Computed values

[r²SCAN] GdRuO₃ perovskite: volume = 11.7 Å³/atom
[GGA-PBE] Y₂CoAlO₆ (P2₁/m): ρ_calc = 5.71 g/cm³, E_compound − E_competing phases = 31 meV atom⁻¹, E_coh per atom = 6.34 eV atom⁻¹
[HSE] TlInTe2 (I-4m2): calculated VBM–CBM gap = 0.96 eV [experiment: TlInTe2 (I4/mcm): band gap 0.86 eV (indirect)]
[r2SCAN+U] FeVO₃ (Cc): volume = 10.2 Å³/atom
[r²SCAN] Bi₂InO₆ (P4₂/mnm): E_form = -1.21 eV atom⁻¹
[r2SCAN+rVV10] Cu₃O₄ (C2/m): shear modulus = 38 GPa, Young's modulus = 105 GPa
[r²SCAN] SrMn₂SbAs (I4mm): maximum local magnetic moment = 3.95 μB, saturation magnetization = 0.00 T, energy of the lowest non-ferromagnetic order relative to the ferromagnetic state = -358 meV per magnetic atom
[r2SCAN+U] RbLiMnI₄ (I4̄) (remark: the magnetic order is undecided): maximum local magnetic moment = 4.56 μB, saturation magnetization = 0.00 T, energy of the lowest non-ferromagnetic order relative to the ferromagnetic state = 0.0 meV per magnetic atom
[r²SCAN] CsAsBr6 (R-3): volume = 34.0 Å³/atom
[r²SCAN] cubic K₂NaYF₆: net magnetization = 0.00 μB per atom
[r²SCAN] Ti2Fe2GeAs (Pmc21): ρ_calc = 6.93 g/cm³, E_compound − E_competing phases = 16 meV atom⁻¹, E_coh per atom = 4.84 eV atom⁻¹, Fermi-level density of states = 0.53 per eV per atom
[DFT-LDA] Na₂ZnCo₂O₅ (C2/m), compare: mixture: LDA equilibrium volume = 9.00 Å³/atom, E_f (LDA) = -1.588 eV atom⁻¹
[r²SCAN] Ca₂EuSbO₆ (R3): volume = 13.8 Å³/atom
[r2SCAN+D4] (C₄H₄N₂)(C₂I₂) (P1̄): net magnetization = 0.00 μB per atom
[GGA-PBE] UBN (Cmcm): E_form = -1.06 eV atom⁻¹
[r2SCAN+rVV10] InF (P4/nmm): volume = 18.4 Å³/atom
[r²SCAN] Zr2Mn2InAl (Cmcm): ρ_calc = 6.51 g/cm³, E_compound − E_competing phases = -6 meV atom⁻¹, E_coh per atom = 4.33 eV atom⁻¹, Fermi-level density of states = 0.46 per eV per atom
[HSE] LiInSn2 (P212121): calculated Eg (direct) = 0.95 eV
[r2SCAN+rVV10] ScHf₂TiN₅ (Cm): E_form = -1.92 eV atom⁻¹
[r²SCAN] Lu₂RhIn₈ (P4/mmm): ρ_calc = 9.07 g/cm³, E_compound − E_competing phases = -2 meV atom⁻¹, E_coh per atom = 3.48 eV atom⁻¹, Fermi-level density of states = 0.38 per eV per atom
[r²SCAN] LaNi₂B₆ (Immm): E_form = -0.36 eV atom⁻¹
[r²SCAN] IrSbS (P21/c), no spin: E_form = -0.56 eV atom⁻¹
[GGA-PBE] Zr4SiBi2 (I4/mcm): volume = 23.3 Å³/atom
[GGA-PBE] TaReTe4 (Pmma): ρ_calc = 8.44 g/cm³, E_coh per atom = 4.48 eV atom⁻¹
[r2SCAN+rVV10] Be4OF6 (R3): net magnetization = 0.00 μB per atom
[HSE] Cs2RbAg3 (P-3m1): calculated Eg (direct) = 1.36 eV
[r²SCAN] CaSi₂CN₂ (Cc): bulk modulus K = 179 GPa
[r²SCAN] Fe₃ScO₆ (Pna2₁): ρ_calc = 4.63 g/cm³, E_compound − E_competing phases = 57 meV atom⁻¹, E_coh per atom = 5.68 eV atom⁻¹
[r2SCAN+U] inverse spinel Mn₂FeO₄ (Imma): ρ_calc = 4.88 g/cm³, E_compound − E_competing phases = 17 meV atom⁻¹
[r²SCAN] AuCd (P3̄): net magnetization = 0.00 μB per atom
[r²SCAN] Sr3Sb4O13 (R3m): calculated VBM–CBM gap = 0.91 eV
[GGA-PBE] VFeP (Pnma): volume = 11.4 Å³/atom